gallium zinc oxide (amorphous, 5 Ga per 1 Zn), Ga atom (bonded to 5 O; 3.37 Å from the defect) at an O vacancy holding two H (charge +2; as one H on metal and a hydroxyl; the missing O was bonded to 2 Ga and 2 Zn; nearest metals Ga at 1.8 Å, Zn at 2.2 Å, Ga at 2.3 Å, Zn at 2.5 Å and Ga at 3.2 Å) by HSE06 on r2SCAN geometries (remark: such values missed their lab check; a learned potential made the glass) => quadrupole coupling C_Q of ⁷¹Ga -18.3 MHz
the gas-phase silylation TiF4 + Si2Cl6 → Ti(SiCl3)F3 + SiCl3F by r2SCAN-D4//ωB97X-D3(BJ) (remark: not checked against measurements) => reaction enthalpy at 298 K 58.2 kJ/mol